| formula | symmetry | case | method | remark | result |
|---|---|---|---|---|---|
| zinc blende SiGe | F-43m | substitutional Mn impurity at the Si site, an ordered alloy, charge -1, spin 2, about Cs symmetry, nucleus: Mn with 4 Ge at 2.46 to 2.52 Å, part of the defect and with the most spin | r2SCAN on HSE06 geometries | may be spin-contaminated | site spin magnetisation (Voronoi-cell integration) 4.243 electrons |
| α-cristobalite SiO2(101) surface with 4.9 single silanols/nm² | - | etch step (*CH2)2(*O)SiF + H2O(g) → (*CH2)2SiF(OH) + *OH (H2O breaking the Si-O back bond; CH2 in place of two of the site's O neighbours), 1.63 nm² cell | transition-state theory on rev-vdW-DF2//r2SCAN+rVV10 | r2SCAN+rVV10 missed its lab check on barriers | log10(r/s⁻¹) for barrier crossing per vacant site from the gas at 1 Torr and 25 °C -17.1; log10(r/s⁻¹) for barrier crossing per vacant site from the gas at 1 Torr and 250 °C -9.1; log10(r/s⁻¹) for barrier crossing per vacant site from the gas at 1 Torr and 600 °C -4.8; log10 of the rate constant in s⁻¹ for reaction from the adsorbed state at 25 °C -16.9; log10 of the rate constant in s⁻¹ for reaction from the adsorbed state at 250 °C -4.7; log10 of the rate constant in s⁻¹ for reaction from the adsorbed state at 600 °C 1.7 |
| second transition state in the aqueous cleavage of the Si-O bond of Si(OSiH3)2(OH)-OH (a cluster model of SiO2) by F⁻ with NH4⁺ | - | 3 further explicit waters, etchant at 1 mol/L, its parts already together, associative path; at this point: 2 H transfers | ωB97M-V/SMD//B3LYP-D4 | - | Wiberg bond index (WBI) for the Si-O bond to the departing group 0.72; intrinsic atomic orbital (IAO) charge on the Si center 1.91 e; net atomic charge of the leaving O from IAO population analysis -0.92 e |
| SiO2-covered Si3N4 | - | N atom (bonded to 3 Si at 1.68 to 1.75 Å; 2.7 Å from the defect's centre; 1.4 Å into the amorphous Si3N4 from the interface) at an N dangling bond (backed by two Si) with Se in place of the N (charge -2; 3.7 Å into the amorphous Si3N4 from the interface) in a stack | HSE06 ΔSCF | atoms' shifts narrowly missed their lab check; one small model of the interface; atoms move off their sites | ΔEB(N 1s) relative to the same atom in the defect-free system -2.84 eV |
| hexagonal La2O3 | P-3m1 | Y on La's site next to interstitial O, charge -1, spin 1/2, about Cs symmetry, nucleus: O with 1 O at 2.09 Å and 5 La at 2.35 to 3.22 Å, 2.09 Å from the atom with the most spin | DD-PBE0 on HSE06 geometries | this charge is never the stable one | ¹⁷O isotropic hyperfine coupling constant -108 MHz; ¹⁷O dipolar hyperfine coupling T (A∥ = a_iso + 2T) -66.3 MHz; CQ(¹⁷O) -6.59 MHz; site spin magnetisation (Voronoi-cell integration) 0.420 electrons |
| conversion of Al(N(CH3)2)2* and RuCl2(CO)3* into Al(N(CH3)2)2Cl* and RuCl(CO)3* on aluminum/ruthenium-terminated RuAl(110) | - | - | harmonic transition-state theory on r2SCAN+rVV10//rev-vdW-DF2 | the same calculation in rev-vdW-DF2 missed its lab check on barriers; the barrier may be too low, as DFT didn't follow the whole path; the slab's lower magnetic state isn't used | log10 of the forward reaction rate per site in s⁻¹ at unit coverages and 200 °C 8.0; log10 of the forward reaction rate per site in s⁻¹ at unit coverages and 300 °C 8.8; log10 of the forward reaction rate per site in s⁻¹ at unit coverages and 400 °C 9.3; log10 of the reverse reaction rate per site in s⁻¹ at unit coverages and 300 °C -1.4 |
| hydroxylated monoclinic HfO2(-111) with 2.3 terminal and 2.3 bridging OH/nm² | - | reaction O-H* + ZrCl4 → O-ZrCl3* + HCl (first ligand exchange), 1.31 nm² cell | transition-state theory on ωB97M-V//r2SCAN+rVV10 | r2SCAN+rVV10 missed its lab check on barriers; a lower path may exist; other bonds change too | log10 of the rate constant in s⁻¹ from the adsorbed state at 100 °C -3.0; log10 of the rate constant in s⁻¹ from the adsorbed state at 200 °C 0.4; log10 of the rate constant in s⁻¹ from the adsorbed state at 300 °C 2.6; log10 of the rate constant in s⁻¹ from the adsorbed state at 400 °C 4.1 |
| SiO2/GaN (polar faces) | - | N atom (bonded to 4 Ga at 1.88 to 1.98 Å; 2.8 Å from the defect's centre; 1.4 Å into the GaN from the interface at the Ga face (0001) of GaN) at an O vacancy with added F (charge +1; 1.0 Å into the amorphous SiO2 from the interface at the Ga face (0001) of GaN) in a stack | HSE06 ΔSCF | atoms' shifts narrowly missed their lab check; one small model of the interface | ΔEB(N 1s) relative to the same atom in the defect-free system 1.17 eV |
| diffusion of the pair of substitutional Zn and a vacancy on Si sites along the (131) twin boundary in C54 TiSi2 | - | with a the shortest axis and c the longest | RPBE | not checked against measurements | ΔE_seg (reference: same defect in bulk TiSi2, negative = segregation favored) -1.47 eV |
| third intermediate in the aqueous cleavage of the Ge-O bond of GeF3-OSi(OH)3 (a cluster model of a silicate of Ge) by HF with H3O⁺ | - | 3 further explicit waters, etchant at 1 mol/L, its parts already together, associative path; at this point: adduct | ωB97M-V/SMD//B3LYP-D4 | - | Wiberg bond index (WBI) for the Ge-O bond to the departing group 0.39; intrinsic atomic orbital (IAO) charge on the Ge center 1.89 e; net atomic charge of the leaving O from IAO population analysis -0.83 e |
| reaction Ni(dmap)2* → Ni(CH3N(CH3)CH2C(CH3)O)(dmap)* + H* on Ni/Si-terminated NiSi(111) precovered with 3.9 I per nm² | - | 1.54 nm² cell, dmap: 1-dimethylamino-2-propoxide | r2SCAN+rVV10//rev-vdW-DF2 | the same calculation in rev-vdW-DF2 missed its lab check on clean surfaces' barriers; the saddle has no imaginary mode on a rigid slab | Ea from the adsorbed reactant 2.24 eV |
| amorphous Si3N4 with 4.3 NH2/nm² and 4.3 NH/nm² | - | band of the N-H stretch of NH bonded to two Si (one mode per cell) at the reacting site before the step N-H* + SiMe3(NMe2) → N-SiMe3* + HNMe2, 1.2 nm² cell | PBEsol | one small patch, and a learned potential made the glass | d_avg of the bonds involved in the stretching mode 1.020 angstrom |
| diamond cubic Si | Fd-3m | pair made of Se at a substitutional site and Te at a substitutional site, in its lowest form at each charge | HSE06 | - | algebraically smallest eigenvalue of Pij, the elastic dipole tensor, in the +2 charge state with EF at the valence-band edge (positive if the crystal expands) 7.5 eV; intermediate principal value of the elastic dipole tensor (positive = expansive) for charge state +2, Fermi level at the VBM 7.5 eV; largest principal value of the elastic dipole tensor in charge state +2 with the Fermi level at the VBM (positive for lattice expansion) 18.3 eV |
| amorphous Ga-Zn oxide (Ga:Zn = 5:1) | - | Ga atom (bonded to 4 O at 1.80 to 1.89 Å) (the 3rd highest in coupling of 3 such), defect-free, quenched sample 5 | r2SCAN | such values missed their lab check; a learned potential made the glass | ⁷¹Ga NMR quadrupolar coupling parameter C_Q -30.8 MHz; asymmetry parameter η of the electric field gradient tensor 0.34 |
| rutile GeO2 | P42/mnm | pair made of a substitutional As impurity at the Ge site and a H interstitial defect, charge +1, spin 1/2, about C1 symmetry, nucleus: As with 6 O at 1.80 to 2.21 Å, part of the defect and with the most spin | DD-PBE0 on HSE06 geometries | this charge is never the stable one; the isotropic part lacks core polarization | ⁷⁵As isotropic hyperfine coupling constant a_iso 7600 MHz; b(⁷⁵As) (anisotropic hf term, A∥ = a + 2b) 36.3 MHz |
| the aqueous oxidation of the Si-H bond of SiH(NH2)2-H (a cluster model of hydrogen-rich nitride or polysilazane) by H2O2 | - | 3 further explicit waters, etchant at 1 mol/L, multistep oxidation | ωB97M-V/C-PCM//B3LYP-D4 | this method missed its lab check; in ωB97M-V/SMD it lies below a neighboring minimum, so is no barrier from that side | G(TS2, 2 H transfers) − G(separated reactants) at 25 °C 52.8 kJ/mol |